Computed values

crystal, symmetry, case, theory, remark, result, expt.
orthorhombic Bi2ZrO5, Pnma, interstitial N atom, "the study of a defect (r²SCAN, against HSE06's band edges)", -, "mid-gap defect formation energy in the most favourable chemical-potential limit 4.74 eV; formation energy of the interstitial with the Fermi level at midgap, referenced to the pure element 3.71 eV", -
cubic LiMgAs, F-43m, -, "RPA on RPBE's orbitals, for r²SCAN+rVV10's lowest face", -, RPA surface energy 0.81 J/m², -
Li2MnSiS4, I-4, -, DFT (r2SCAN), -, bulk modulus 45 GPa, -
monoclinic LiNd2RuO6, P21/c, -, DFT (r2SCAN), -, atomic volume 12.0 Å3/atom, -
hexagonal ordered Sc1.5In0.5N, P63/mmc, interstitial Be atom, DFT (r2SCAN), -, Be–host binding energy for a single guest atom -1.37 eV; change in cell volume induced by one extra beryllium atom 5.3 Å3; change in total magnetization of the cell upon insertion of one Be atom 0.00 μ_B, -
CuHg8Cd3Te12, P1, (01-1) surface, r²SCAN+rVV10, -, specific surface energy 0.35 J/m², -
monoclinic Sc6GeS3, C2/m, (131)-oriented surface, DFT (r2SCAN), -, specific surface energy 0.81 J/m², -
tetragonal Ba3Hf2O7, I4/mmm, -, DFT (r2SCAN), -, D_calc 7.70 g cm⁻³; formation energy with respect to competing phases -1 meV atom⁻¹; cohesion energy 6.75 eV atom⁻¹, -
Ba4Ir2O9, P-3m1, "neutral O vacancy, O-rich", DFT (r2SCAN), -, formation enthalpy 2.29 eV, -
ScSiO, P4/nmm, -, DFT (r2SCAN), -, shear modulus 61 GPa; tensile modulus 156 GPa, -
α-ZrSi, Pnma, -, DFT (r2SCAN), -, D_calc 5.61 g cm⁻³; formation energy with respect to competing phases -102 meV atom⁻¹; cohesion energy 6.16 eV atom⁻¹; N(EF) 0.22 per eV per atom, "density = 5.65 g/cm³ (FeB type, x-ray)"
cubic PbMg24Ni7O32, Pm-3m, -, r²SCAN+U, -, magnetic moment per atom 0.03 μB/atom, -
Sc2ZnAl3Ge4, Pm, -, DFT (r2SCAN), -, shear modulus 48 GPa; tensile modulus 120 GPa, -
Ta3Ag2N, P4132, -, DFT (r2SCAN), -, atomic volume 14.9 Å3/atom, -
monoclinic MoAl31Sb8As24, Cm, -, HSEsol, -, enthalpy of formation -0.44 eV atom⁻¹, -
cubic NaCaIrH6, F-43m, -, DFT (r2SCAN), -, bulk modulus 47 GPa, -
Sr23ZnZr4O32, Cm, -, "a learned potential, on a structure that the potential relaxed and DFT didn't", -, "volume after relaxation with a machine-learning interatomic potential instead of DFT 17.10 Å3/atom; ΔEf with both energy and relaxation from an ML potential instead of DFT -3.189 eV atom⁻¹; machine-learned force field energy above the hull of competing phases (MLFF-optimised geometry, not optimised by DFT) 47 meV atom⁻¹", -
TiMn2, P63/mmc, (10-12) surface, DFT (r2SCAN), -, electron work function 3.86 eV, -
orthorhombic Fe3B, Pnma, (011)-oriented surface, DFT (r2SCAN), "on (011), next to B and Fe", "adsorption energy ΔE_ads of N2 dissociated into neighboring fragments, calculated with r2SCAN -1.05 eV", -
V5GaC2, Immm, (013) surface, DFT (r2SCAN), -, specific surface energy 2.63 J/m², -
rhombohedral Ti4CN3, R-3m, -, DFT (r2SCAN), -, shear modulus 206 GPa; tensile modulus 499 GPa, -
NdPd3S4, Pm-3n, (211) surface, DFT (r2SCAN), -, oxygen adsorption energy calculated with the r²SCAN functional 0.74 eV; r²SCAN adsorption energy of CO -1.47 eV; difference in adsorption energy (O minus CO) at the r2SCAN level 2.206 eV, -
monoclinic Zr5Mo, C2/m, -, DFT (r2SCAN), -, magnetic moment per atom 0.00 μB/atom, -
pyrochlore Sc2Si2O7, Fd-3m, B on Si's site, "the study of a defect (r²SCAN, against HSE06's band edges)", -, mid-gap defect formation energy in the most favourable chemical-potential limit 2.65 eV, -
MnP-type PdSi, -, -, DFT (r2SCAN), -, enthalpy of formation -0.51 eV atom⁻¹, "formation enthalpy = -57.8 kJ/mol, or -0.3 eV/atom"
SnGeO4, P21/c, -, r²SCANh, -, enthalpy of formation -1.81 eV atom⁻¹, -
Cu2HgGeSe3S, Cm, -, r²SCAN+rVV10, -, shear modulus 25 GPa; tensile modulus 66 GPa, -
rhombohedral MnPd4Al3, R-3m, (0001)-oriented surface, DFT (r2SCAN), -, specific surface energy 1.58 J/m², -
orthorhombic HfZn, Pnma, -, DFT (r2SCAN), -, enthalpy of formation -0.21 eV atom⁻¹, -
zinc-blende GeSi, F-43m, -, hybrid DFT (HSE06), -, computed energy gap 1.10 eV, "Si0.5Ge0.5 (alloy, amorphous): optical gap = 1.43 eV (film, hydrogenated a-Si,Ge:H, about 50 at.% Ge, magnetron sputtered, Tauc plot)"
orthorhombic Cu8AlSi2, Immm, (001)-oriented surface, DFT (r2SCAN), -, electron work function 4.73 eV, -
tetragonal FeO, I4/mmm, -, r²SCAN+U, -, computed energy gap 1.77 eV, -